| compound | space group | case | method | lowest optical phonon at the zone centre (negative if imaginary) [cm⁻¹] |
|---|---|---|---|---|
| AlB2 | P6/mmm, #191 | - | DFT-r2SCAN | 302.6 |
| OsSb2 | Pnnm | +1% uniaxial strain along [100] | PET-OMat-S (machine-learned potential) | 86.70 |
| InB4P5 | Cm, #8 | - | PET-OMat-S (machine-learned potential) | 87.32 |
| Al7P4As3 | Cm | - | GFN1-xTB (tight binding) | 64.02 |
| ZrAl | P4/mmm, #123 | - | SevenNet-l3i5 (machine-learned potential) | 238.2 |
| GaSb-I | - | uniaxially strained by +0.8% along [001] | DFT-PBE | 212.1 |
| rutile NiF2 | P42/mnm | - | DFT (LDA) | 38.49 |
| HfRh3 | Pm-3m | at 5 GPa | DFT-PBEsol | 143.4 |
| BaTiO2S | Pm, #6 | - | SevenNet-0 (machine-learned potential) | 59.17 |
| ordered Zn2Sn0.5Si0.5O4 | I-4, #82 | (110) biaxial strain, ε = -0.5% | PET-OMat-S (machine-learned potential) | 84.95 |
| V2WNb2C5 | R-3m, #166 | - | PET-OMAD-S (machine-learned potential) | 72.84 |
| GaS | - | two-dimensional structure | DFT-PBEsol | 67.77 |